Al2BIr6 (No. 225) by r2SCAN meta-GGA -> lattice parameter a 7.869 Å, density ρ 16.61 g/cm³, average nearest-neighbor distance ⟨dNN⟩ 2.200 Å, shortest nearest-neighbor distance 2.034 Å
MgP3Rh4Y2 (No. 21), Hf_Y center, 1 of 6 replaced by r2SCAN meta-GGA -> lattice parameter a 5.495 Å, lattice parameter b 5.497 Å, lattice constant c 10.74 Å, mean distance between the dopant and its 16 nearest neighbours 3.122 Å, relative change in volume per atom -0.964 %
F6MgSn (No. 148), Bi_Sn center, 1 of 4 replaced by HSE06 hybrid DFT -> lattice parameter a 5.464 Å, lattice constant c 13.81 Å, mean distance between the dopant and its 6 nearest neighbours 2.110 Å, relative change in volume per atom 2.086 %
Al2AuTi (No. 123), Zr_Ti center, 12.5% Zr doping by r2SCAN meta-GGA -> lattice parameter a 4.068 Å, lattice constant c 3.851 Å, mean distance between the dopant and its 12 nearest neighbours 2.873 Å, relative change in volume per atom 1.379 %
GeSi6C (Amm2) by r2SCAN meta-GGA -> lattice parameter a 3.669 Å, lattice parameter b 7.402 Å, lattice constant c 10.43 Å
CGe2Mn2Zr2 (No. 139) by r2SCAN meta-GGA -> lattice parameter a 3.947 Å, lattice constant c 14.01 Å
A-site-ordered perovskite Cr4Cu3O12Y by r2SCAN meta-GGA (remark: doubtful) -> lattice parameter a 7.244 Å
β-CNb2 (No. 162), As_Nb center, 1 of 18 replaced by r2SCAN meta-GGA -> lattice parameter a 5.452 Å, lattice constant c 4.947 Å, mean distance between the dopant and its 3 nearest neighbours 2.447 Å, relative change in volume per atom 0.380 %
H6KRuY (No. 216) by r2SCAN meta-GGA -> lattice parameter a 7.286 Å
As2Nb (No. 12), Al_As center (8-fold site), 1 of 24 replaced by r2SCAN meta-GGA -> lattice parameter a 9.397 Å, lattice parameter b 3.394 Å, lattice constant c 7.882 Å, mean distance between the dopant and its 8 nearest neighbours 2.880 Å, relative change in volume per atom 0.015 %
BiSb5Te9 (No. 156) by r2SCAN+D3(BJ) -> lattice parameter a 4.295 Å, lattice constant c 31.08 Å
Hg16TaZr15 (No. 139) by r2SCAN meta-GGA -> lattice parameter a 8.871 Å, lattice constant c 17.09 Å
Mo3TaTi2 (No. 99) by r2SCAN meta-GGA -> lattice parameter a 3.172 Å, lattice constant c 9.656 Å, density ρ 9.647 g/cm³, average nearest-neighbor distance ⟨dNN⟩ 2.711 Å, shortest nearest-neighbor distance 2.671 Å
BeSb2Si (No. 122), Ge_Si center, 10% Ge doping by HSE06 hybrid DFT -> lattice parameter a 5.802 Å, lattice constant c 11.61 Å, mean distance between the dopant and its 4 nearest neighbours 2.635 Å, relative change in volume per atom 0.332 %
Cd3HgTe4 (No. 38), As_Te center (next to 4 Cd), 1 of 16 replaced by r2SCAN meta-GGA -> lattice parameter a 4.616 Å, lattice parameter b 9.237 Å, lattice constant c 13.04 Å, mean distance between the dopant and its 4 nearest neighbours 2.591 Å, relative change in volume per atom -1.608 %
Cd2OSe (I-42d) by HSE06 hybrid DFT -> lattice parameter a 5.631 Å, lattice constant c 10.91 Å, density ρ 6.141 g/cm³, average nearest-neighbor distance ⟨dNN⟩ 2.323 Å, shortest nearest-neighbor distance 2.214 Å
FeLa2O6Zn (No. 148), Ti_La center, 1 of 8 replaced by r2SCAN meta-GGA -> lattice parameter a 5.536 Å, lattice constant c 13.54 Å, mean distance between the dopant and its 9 nearest neighbours 2.367 Å, relative change in volume per atom 0.444 %
Pb4SSe2Te (No. 123), As_S center, 1 of 4 replaced by r2SCAN meta-GGA -> lattice parameter a 4.407 Å, lattice constant c 12.39 Å, mean distance between the dopant and its 6 nearest neighbours 3.003 Å, relative change in volume per atom -0.542 %
IrMo2Rh (No. 25) by r2SCAN meta-GGA -> lattice parameter a 2.747 Å, lattice parameter b 4.419 Å, lattice constant c 4.813 Å
cubic BaFeO3 (Pm-3m), Ta substituting for Ba, 1 in 8 by DFT (PBEsol) -> lattice parameter a 3.886 Å, mean distance between the dopant and its 12 nearest neighbours 2.529 Å, relative change in volume per atom -0.446 %
AuAg2S2 (I4/mmm), Se substituting for S, 1 in 10 by r2SCAN+D3(BJ) -> lattice parameter a 3.631 Å, lattice constant c 15.46 Å, mean distance between the dopant and its 5 nearest neighbours 2.595 Å, relative change in volume per atom 1.191 %
CHfN2Nb3 (No. 5), Mo_Nb center (site 3 of 3), 1 of 15 replaced by r2SCAN meta-GGA -> lattice parameter a 6.300 Å, lattice parameter b 8.776 Å, lattice constant c 4.441 Å, mean distance between the dopant and its 4 nearest neighbours 2.191 Å, relative change in volume per atom -0.501 %
Hf4Zr2TiN7 (R3m) by r2SCAN meta-GGA -> lattice parameter a 3.185 Å, lattice constant c 54.76 Å
AsFeMn (No. 216) by DFT (PBEsol) -> lattice parameter a 5.421 Å, density ρ 7.743 g/cm³, average nearest-neighbor distance ⟨dNN⟩ 2.347 Å, shortest nearest-neighbor distance 2.347 Å
La2SiBr2 (P-3m1), Hf substituting for La, 1 in 18 by r2SCAN+D3(BJ) -> lattice parameter a 4.355 Å, lattice constant c 9.911 Å, mean distance between the dopant and its 6 nearest neighbours 2.793 Å, relative change in volume per atom -2.297 %
AsLa2Sb (No. 166), Sn_Sb center, 1 of 7 replaced by r2SCAN meta-GGA -> lattice parameter a 4.491 Å, lattice constant c 22.26 Å, mean distance between the dopant and its 6 nearest neighbours 3.270 Å, relative change in volume per atom -0.017 %
BiNi2SbSc2 (No. 160), Pt_Ni center (next to 1 Bi, 3 Sb and 4 Sc), 1 of 8 replaced by r2SCAN meta-GGA -> lattice parameter a 4.373 Å, lattice constant c 21.47 Å, mean distance between the dopant and its 8 nearest neighbours 2.731 Å, relative change in volume per atom 1.901 %
CuNaPRb (No. 11) by DFT (PBEsol) -> lattice parameter a 6.137 Å, lattice parameter b 5.255 Å, lattice constant c 6.377 Å, density ρ 3.340 g/cm³, average nearest-neighbor distance ⟨dNN⟩ 2.683 Å, angle between the a and c axes of the conventional cell 101.1 °
CsLiSnCl6 (P312) by HSE06 hybrid DFT -> lattice parameter a 6.595 Å, lattice constant c 7.818 Å, density ρ 2.657 g/cm³, average nearest-neighbor distance ⟨dNN⟩ 2.580 Å, shortest nearest-neighbor distance 2.447 Å
AlB4N5 (No. 1) by r2SCAN meta-GGA -> lattice parameter a 6.514 Å, lattice parameter b 7.990 Å, lattice constant c 8.017 Å
BaZnOS (P3m1), N substituting for O, 1 in 9 by r2SCAN meta-GGA -> lattice parameter a 4.024 Å, lattice constant c 6.139 Å, avg. dopant–NN distance 1.898 Å, relative change in volume per atom 0.372 %
Co5Ni4 (I4/mmm), Au substituting for Co (next to 8 Co and 4 Ni), 1 in 15 by DFT (PBEsol) -> lattice parameter a 7.404 Å, lattice constant c 3.494 Å, mean distance between the dopant and its 12 nearest neighbours 2.532 Å, relative change in volume per atom 2.559 %